Computed values

r2SCAN+SOC gives the (100) surface plane of LaAuZn2Ge [I4mm] (4.2 Å thick film) an electron work function of 3.97 eV.
LDA predicts that Sc substituting for Sn in ilmenite-type ZnSnO3 [R-3] (12.5% Sc) has a total magnetization of the cell of 0.997 μ_B and a maximum local spin moment of 0.105 μ_B.
r2SCAN gives CaPtAl3 [Fmm2] an electronic density of states near the Fermi level (within about 0.4 eV) of 0.412 states/eV per atom, a G_VRH of 35.82 GPa, an E_Hill of 94.29 GPa, a polycrystalline Poisson's ratio ν (Hill average) of 0.316, a longitudinal sound speed in the polycrystalline material of 4.992 km s⁻¹ and a v_t (polycrystal) of 2.588 km s⁻¹.
MS-PBEl predicts that the (110) surface plane of Heusler ZrPd2In (6.9 Å thick film) (remark: doubtful: the k-mesh, or the interpolation on it, may be too coarse) has an electronic density of states near the Fermi level (within about 0.2 eV) of 0.507 states/eV per atom.
HSE06 predicts that the neutral V(Zn) defect in Pd2AgZn [Fm-3m] (32-site supercell) has an electronic density of states near the Fermi level (within about 0.4 eV) of 0.161 states/eV per atom.
PBEsol gives KLiCd3O4 [Cm] (remark: doubtful) a static k value of 12.6.
r2SCAN-L gives a (110) film of Ni3InAl2 (about 8 Å thick (on the ordered crystal's own axes), with Ga for the outermost Al) an electron work function of 4.58 eV.
r2SCAN+rVV10 gives the neutral V(Ni) defect (next to 7 Cu, 1 Ni and 4 Pt) in Pt4Ni3Cu9 [Amm2] (relative to the pure elements, supercell of 32 atoms) (remark: doubtful: it includes the strain energy of another functional's geometry) a formation enthalpy of 1.22 eV.